Computed values

- orthorhombic Cu₂HgSiSe₄(010)/cubic ceria(111) stack: r²SCAN+rVV10 work of separation W_sep 0.68 J/m^2, shortest interatomic distance across the interface 1.93 angstrom, interfacial dipole shift 0.33 eV
- hexagonal nickel arsenide (101̄0)/tungsten(110) (Pm3̄n) stack: r²SCAN+rVV10 work of separation W_sep 4.34 J/m^2, shortest interatomic distance across the interface 2.44 angstrom, CPD 0.86 eV
- cubic ZrRh₃(100)/orthorhombic zinc orthostannate (001) [spinel (100)] stack: r²SCAN+rVV10 (remark: this method failed a lab check: work of separation) work of separation W_sep 2.41 J/m^2
- cubic V₃Sb(110)/hexagonal osmium(101̄1) stack: r²SCAN+rVV10 work of separation W_sep 6.61 J/m^2, shortest interatomic distance across the interface 2.32 angstrom, CPD -1.56 eV